DFT results

According to harmonic phonons in HSE06 (as a correction to r²SCAN's), Cu2 Rb2 S4 Ti1 [P42/mcm] has a HSE06 rms displacement of Cu along one axis at 298 K of 0.128 Å and a HSE06 Cu-projected mean phonon frequency of 115 1/cm.